DFT results

TaNb2C3 in P2/m / DFT (LDA) / DOS within ~0.4 eV of EF 0.352 states/eV per atom